crystal, space group, method, result
RbKSe3, "Cmc21, No. 36", r2SCAN+rVV10, "lowest optical vibration 48 cm⁻¹; highest vibration at Γ, with the longitudinal shift 255 cm⁻¹; total width of the hyperbolic ranges 67 cm⁻¹"
SnSb2Te, "R3m, No. 160", r2SCAN+rVV10, mean absorption of a small sphere in water from 400 to 700 nm 8.1 μm² per μm³
Ta3Fe4Os2Al3, "I4/mmm, No. 139", r2SCAN, calculated least direct gap 0.20 eV
Na3AsS4, "Pmn21, No. 31", r2SCAN, volume 24 Å³ per atom
CsSbO2, "C2/c, No. 15", r2SCAN+rVV10, mean mass of the heavier carrier 3.48 mₑ; ratio of the heavier carrier's mean mass to the lighter one's 2.60
CsGeBrCl2, "P31, No. 144", "r2SCAN, of the electrons alone, at long wavelengths", birefringence 0.042; refractive index 2.040
CaTl3, "Pm-3m, No. 221", linear response in PBEsol, electron-phonon coupling λ 0.72
NaIn3Bi, "P4mm, No. 99", r2SCAN+rVV10, volume 27 Å³ per atom
NaHfZrN3, "C2/m, No. 12", r2SCAN, formation energy -1.6 eV per atom
Cs3Ir2Br9, "P63/mmc, No. 194", r2SCAN, formation energy -1.1 eV per atom
KZnInCl4, "Pnma, No. 62", HSE06, calculated least direct gap 4.76 eV
ZrTa3P4, "P-6m2, No. 187", r2SCAN, magnetic moment 0.0 μB per atom